First-principles data

| Crystal | Symmetry | Case | Method | Remark | Result |
|---|---|---|---|---|---|
| isolated system of one neutral chlorine atom and one neutral strontium atom | - | lowest-energy electronic solution found, vs. two non-interacting atoms | scalar-relativistic LDA | not checked against measurements | interaction energy at a separation of 1.1 Å 83.69 eV; interaction energy at a separation of 1.2 Å 56.28 eV; interaction energy at a separation of 1.3 Å 38.15 eV; interaction energy at a separation of 1.4 Å 25.80 eV; interaction energy at a separation of 1.5 Å 16.66 eV; interaction energy at a separation of 1.6 Å 10.05 eV |
| Rh5 cluster adsorbed on clean TiC(100) | - | most stable structure that is 3D or stands on the surface | r2SCAN+rVV10 | - | minimum Rh-Rh interatomic distance in the cluster 2.53 Å; shortest distance to a surface C atom 1.97 Å; overall charge state of the cluster from Bader charge analysis -0.55 e; cluster-projected net spin moment, Hirshfeld scheme 4.8 μ_B; cluster/support interaction energy with the isolated cluster kept at its adsorbed geometry (positive for attraction) 11.29 eV |
| the reaction H2O* + Br* → HBr* + OH* on W(110) | - | - | rev-vdW-DF2 | this method missed its lab check | ΔE‡ from the separately adsorbed reactants 1.27 eV |
| Os | P63/mmc | freestanding 0.43 nm thick membrane with (0001) surface orientation, made, [1-100] transport, 2 ML slab, 300 K | RPBE on rescaled r2SCAN geometries | not checked against measurements | conductance per unit width in the ballistic limit 9.06 G₀/nm; Sharvin conductance per unit area 1.61 ×10¹⁵ S/m²; area-normalized ballistic conductance relative to bulk 1.44; conductivity relative to bulk at the same constant relaxation time 1.05 |
| a-InGaZnO4 | - | 12 non-hydroxyl O atoms (those within 4 Å of the defect) at interstitial H (charge +1; as a hydroxyl; nearest metals In at 2.5 Å, In at 2.7 Å, In at 2.7 Å, Ga at 2.7 Å and Ga at 2.8 Å) | r2SCAN meta-GGA | not checked against measurements; a learned potential made the glass; without the cell's charged background, about 0.2 eV higher per unit of positive charge | average initial-state O 1s core-level binding energy shift relative to the same atoms in the defect-free structure 0.14 eV |
| Rh(CH2CHCH2)2 adsorbed on Rh(211) | - | - | rev-vdW-DF2 | this method missed its lab check | formation energy relative to Rh(s), CH4(g) and H2(g) 3.59 eV |
| Si(111), with one H on each top Si atom | - | etch step (*Si)3SiCl + HCl(g) → (*Si)2SiCl2 + *SiH (HCl breaking the Si-Si back bond), 1.15 nm² cell | RPBE//r2SCAN+rVV10 | r2SCAN+rVV10 missed its lab check on barriers; a higher saddle may lie on the way; a lower path may exist; other bonds change too | activation energy from the adsorbed state 2.32 eV; transition state energy with respect to the separated reactants 2.33 eV; reverse barrier from an intermediate 1.68 eV |
| α-cristobalite SiO2(101) terminated by 4.9 non-geminal single silanol groups per nm² | - | reaction O-SiMe3* + BCl3 → O-BCl2* + SiMe3Cl (inhibitor's displacement; following O-H* + SiMe3(NMe2) → O-SiMe3* + HNMe2; the grafted Si is bonded to one O of the surface), 1.63 nm² surface cell | transition-state theory on ωB97M-V//r2SCAN+rVV10 with a CCSD(T) cluster correction | not checked against measurements | log10(k/s⁻¹) from the adsorbed state at 300 °C -4.5; log10(k/s⁻¹) from the adsorbed state at 400 °C -2.1 |
| zinc-blende SiGe | F-43m | interstitial F next to interstitial O, an ordered alloy, charge +1, atom: Si with 1 O at 1.61 Å, 1 F at 1.67 Å and 2 Ge at 2.35 Å, 1.6 Å from the defect | PBEsol ΔSCF on r2SCAN geometries | such values missed their lab check; one k-point can split like atoms by about 0.3 eV; the frozen core may make Si's shifts 10 to 20% too large | Si 2p core-electron binding energy shift (ΔCEBE) relative to the pristine lattice 1.57 eV |
| perovskite SrZrO3 with 2 Ba for Sr in 8 formula units | - | one quasi-random cell, stress-free, space group P21/m | GGA-PBEsol | not checked against measurements | theoretical energy band gap 3.57 eV |
| transition state in the aqueous cleavage of the Al-O bond of AlF2(H2O)-OAl(OH)2(H2O) (a cluster model of Al2O3) by water | - | 3 further explicit waters, in pure water, hydrolysis; at this point: Al-O breaks | ωB97M-V/SMD//B3LYP-D4 | - | Wiberg index of the scissile Al–O bond to the leaving group 0.10; IAO atomic charge at the Al centre 1.56 e; leaving O atom charge (IAO) -0.90 e |
| reaction Si(CH3)(OCH(CH2N(CH3)2)(CH3))* → dmap* + SiCH3* on Cu(111) | - | dmap: 1-dimethylamino-2-propoxide | RPBE//rev-vdW-DF2 | - | forward activation barrier from the adsorbed reactant 1.40 eV |
| atomistic model 4 of SiO2 on the basal planes of 4H-SiC | - | C atom (bonded to 1 H at 1.09 Å and 3 Si at 1.86 to 1.88 Å; 0.8 Å into the 4H-SiC from the interface at the C face (000-1) of 4H-SiC) in a stack | HSE06 hybrid DFT | one small model of the interface | C IAO charge (ground state) -1.00 e |
| oxygen at the coincidence-lattice interface of copper (111) with the titanium-terminated (111) face of TiN | - | energetically preferred interstitial site, solute coverage of one atom per 0.66 nm², surface unit cells matched 4:3, relative rotation 30°, -2.4% and -2.4% strain on TiN | r2SCAN meta-GGA | not checked against measurements; an idealized interface, with no sites tried inside the TiN | solute binding energy relative to an interstitial site in bulk Cu, negative if bound -3.06 eV |
| amorphous Ga-Zn oxide (Ga:Zn = 5:1) | - | O atom (bonded to 2 Ga and 1 Zn; 3.96 Å from the defect) at interstitial H (charge -1; as a hydroxyl; nearest metals Zn at 2.4 Å, Ga at 2.4 Å, Ga at 2.9 Å, Ga at 3.1 Å and Ga at 3.6 Å) | HSE06 on r2SCAN geometries | such values missed their lab check; a learned potential made the glass; metals trap two of the electrons, and in HSE06 such forms are almost never as stable as charge +1; includes a lasting rearrangement of the glass | ¹⁷O quadrupole coupling constant (C_Q) 5.22 MHz |
| an adlayer of CH3C on Si/Ti-terminated C54-TiSi2(131) (axes a < b < c) | - | 1.11 nm² cell | r2SCAN+rVV10//rev-vdW-DF2 | not checked against measurements | integral formation energy per adsorbate at 8.1 nm⁻², CH4(g)/H2(g) references 1.81 eV; integral formation energy per adsorbate at 9.0 nm⁻², CH4(g)/H2(g) references 2.01 eV; integral formation energy per adsorbate at 10.0 nm⁻², CH4(g)/H2(g) references 2.17 eV |
| the reaction Co(CO)3(NO)(g) + 6 SiH2Cl2(g) → CoSi2(s) + 4 SiHCl3(g) + 3 CO(g) + 4 H2(g) + NO(g) | - | - | ωB97M(2) with measured sublimation enthalpies and rev-vdW-DF2's formation energy of the solid | the same calculation in ωB97M-V missed its lab check | reaction enthalpy at 298 K 2.34 eV |
| hydrolytic Si–N scission by the acid H3O⁺(aq) in a Si(NH2)2F-NHSiH3 cluster representing silicon nitride | - | with 4 extra explicit water molecules and 1 M etchant, via an associative route | ωB97M-V/SMD//B3LYP-D4 | this method missed its lab check; a structure keeps a stray imaginary mode | Gibbs free energy change from the separated reactants to the second intermediate, an adduct, at 25 °C -22.6 kJ mol⁻¹ |
| gas-phase reaction SiH2I2 + H2O → SiH2I(OH) + HI | - | - | ωB97M(2)//PBE0-D3(BJ) | - | ΔrH(298 K) -17.7 kJ mol⁻¹ |
| Ru(0001) surface with a 1/4 ML p(2×2) oxygen adlayer in hcp hollow sites | - | Cl atom (bonded to Ti, and to Ru of the surface; one of 2 alike) of intact adsorbed TiCl4, θ = 0.99 nm⁻² | PBEsol ΔSCF on r2SCAN+rVV10 geometries | its lab check passed, but had no case like this; partly dissociated, with a bond stretched by over 18%; at best metastable, as a reacted form is lower; a bond of the surface opens | Cl 2p3/2 core-level binding energy relative to EF (calibrated against one experimental peak) 198.31 eV |
| porous carbon-doped oxide (SiCOH) with a methyl-to-silicon ratio of 2:3 (Si27C18O45H54 supercell) | - | reaction Si-O + HBr → Si-Br + H-O of one molecule with one Si-O bond, minimum over the sampled bonds of this type | r2SCAN on r2SCAN+rVV10 geometries | the same calculation in r2SCAN+rVV10 missed its lab check on reaction energies; the glass is a bond-switching model | energy of reaction from the separated gas molecule and glass, negative when energetically favored -0.01 eV |
| pristine (0001) facet of Co | - | ordered monolayer of the sulfonic acid C18H38O3S (R-SO3H → RSO3* + ½ H2, R = octadecyl), areal density 4.76 nm⁻², 1-molecule supercell | rev-vdW-DF2 | this kind of calculation missed its lab check | adlayer thickness from the outermost atom of the uncoated surface to that of the adsorbates, disregarding hydrogen 21.6 Å |
| HfSiO4 | I41/amd | vacancy of O, charge -1, spin 1/2, about Cs symmetry, nucleus: O with 1 Si at 1.62 Å and 2 Hf at 2.10 to 2.24 Å, 2.24 Å from the atom with the most spin, mean of 2 alike | PBEsol on HSE06 geometries | this charge is never the stable one | isotropic part of the ¹⁷O hyperfine tensor -10.8 MHz; anisotropic ¹⁷O hyperfine coupling constant b (A∥ = a + 2b) -3.62 MHz; ¹⁷O quadrupole coupling constant -2.72 MHz; atomic spin population (Voronoi partitioning) 0.039 electrons |
| electron-induced heterolytic cleavage AsOI2 → AsOI⁺ + I⁻ in the gas phase | - | - | B2GP-PLYP-D3(BJ)//ωB97X-D3(BJ) | not checked against measurements | thermodynamic threshold energy at 0 K 6.86 eV |